First-principles data

compound; case; theory; remark; initial-state In 1s binding-energy shift (relative to its element's mean in the defect-free film) [eV]; initial-state In 1s binding-energy shift (relative to the same atom without the defect) [eV]
amorphous phase of InGaZnO4 (270 K/ps quench); "In atom (bonded to 5 O; 2.84 Å from the defect) at interstitial H (charge -1; as a hydroxyl; nearest metals Zn at 2.4 Å, Zn at 2.5 Å, In at 2.7 Å, In at 2.8 Å and Ga at 3.2 Å)"; DFT (r2SCAN); "not checked against measurements; a learned potential made the glass; metals trap two of the electrons, and in HSE06 such forms are almost never as stable as charge +1; without the cell's charged background, about 0.2 eV higher per unit of positive charge; with the core hole its sign may differ"; 0.39; 0.34